First-principles data

| Compound | Symmetry | Case | Theory | Remark | Result |
|---|---|---|---|---|---|
| SrMnPdAs2 | I-4m2 | - | HSE06 hybrid DFT | - | density of states within about 0.2 eV of the Fermi level 0.319 states/eV per atom; spin polarisation near the Fermi level -10.77 %; largest spin moment on one atom 4.135 μB |
| BaPdSn3 | - | (100)-cut slab, roughly 10 Å in thickness, outermost Pd sites occupied by Pt | HSE06 hybrid DFT | doubtful | density of states within about 0.2 eV of the Fermi level 0.358 states/eV per atom |
| AuCu3-type UPb3 | Pm-3m | (111) surface, 10.9 Å film | DFT-LDA | not the ground state | density of states within about 0.2 eV of the Fermi level 2.642 states/eV per atom; spin polarisation near the Fermi level 79.20 %; largest spin moment on one atom 2.389 μB |
| Ca3CuIn3Si2 | P-62m | (10-10) surface, 12.5 Å film | DFT (PBEsol) | - | density of states within about 0.2 eV of the Fermi level 0.332 states/eV per atom |
| Mo2ReSe6 | Cm | sheet, 2 layers | r²SCAN+D3(BJ) | - | density of states within about 0.2 eV of the Fermi level 0.439 states/eV per atom |
| DyAl3 | - | (111) film, about 7 Å thick, with Sc for the outermost Dy | r2SCAN meta-GGA | - | density of states within about 0.2 eV of the Fermi level 0.740 states/eV per atom; largest spin moment on one atom 4.812 μB |
| YAgAl4Ge2 | R-3m | (10-10) facet, slab thickness = 3.6 Å | r2SCAN meta-GGA | - | density of states within about 0.2 eV of the Fermi level 0.528 states/eV per atom |
| Y4Ag2ZnAl | R-3m | (10-10) surface, 5.8 Å film | BEEF-vdW | - | density of states within about 0.2 eV of the Fermi level 0.974 states/eV per atom |
| LaTi2Ga4 | I4/mmm | (101) facet, slab thickness = 12.7 Å | HSE06 hybrid DFT | - | density of states within about 0.2 eV of the Fermi level 0.583 states/eV per atom |
| AuAg4In | Cmmm | (100) surface, 8.2 Å film | DFT (PBEsol) | doubtful | density of states within about 0.2 eV of the Fermi level 0.332 states/eV per atom |
| Zr2Sn | Pnma | (100) facet, slab thickness = 5.9 Å | HISS | - | density of states within about 0.2 eV of the Fermi level 0.755 states/eV per atom |
| Ti3Co2 | P4/mmm | (110) surface, 6.2 Å film | r²SCAN+rVV10 | doubtful | density of states within about 0.2 eV of the Fermi level 0.684 states/eV per atom; spin polarisation near the Fermi level -2.83 %; largest spin moment on one atom 1.351 μB |